Calculated properties

Cu5Mn2(PO4)4(OH)2 (space group P-1, No. 2) by r2SCAN+U -> elastic constant (C24) -16.3 GPa, elastic constant (C25) 0.1 GPa, elastic constant (C26) 14.9 GPa, elastic constant (C34) -2.3 GPa, elastic constant (C35) -11.3 GPa, elastic constant (C36) 2.0 GPa
Sr2AgSn6 (space group Amm2, No. 38) by r2SCAN -> elastic constant (C11) 68.4 GPa, elastic constant (C12) 28.1 GPa, elastic constant (C13) 22.6 GPa, elastic constant (C22) 83.7 GPa, elastic constant (C23) 26.8 GPa, elastic constant (C33) 79.4 GPa
Ag5ScSe4 (space group C2/m, No. 12) by r2SCAN -> elastic constant (C46) -0.5 GPa
LaMnTeO6 (space group C2/c, No. 15) by r2SCAN+U -> elastic constant (C11) 228 GPa, elastic constant (C12) 109 GPa, elastic constant (C13) 91.3 GPa, elastic constant (C22) 257 GPa, elastic constant (C23) 92.5 GPa, elastic constant (C33) 174 GPa